compound	symmetry	case	theory	result
Rb4HgP2	R-3m	in the unit cell of K4HgP2	rev-vdW-DF2	hole mass (harmonic mean over directions) 1.455 m_e
SnSi7C8	Cm	-3% uniaxial strain parallel to [001]	DFT-PBE	hole mass (harmonic mean over directions) 1.243 m_e; energy relative to the unstrained cell 13.14 meV/atom; uniaxial stress, positive in tension -12.54 GPa